Computed values

compound; case; functional; remark; core-level Ga 2p3/2 binding-energy shift (relative to the substrate's own line) [eV]
bare amorphous InGaZnO4; "surface Ga atom (bonded to 3 O, and to C of the adsorbate; 1.5 Å below the adsorbate-free surface's top heavy atom) beside reacted GaMe3 (split into C2H6Ga (on O) and CH3 (on Ga)), coverage 0.86 per nm²"; HSE06 ΔSCF on r²SCAN+rVV10 geometries; "its lab check passed, but had no case like this; one small patch, and a learned potential made the glass; other products may be lower"; -0.75